When Nb substituting for Ta in TaPbS2 in P63/mmc (12.5% Nb) is calculated with GGA-PBEsol, the mean distance between the dopant and its 6 nearest neighbours is 2.468 Å.